Computed values

TaAu₅ (Cmmm)
functional: r²SCAN
minimum optical phonon frequency ω_min at the Γ point (imaginary modes negative): 47.07 cm^-1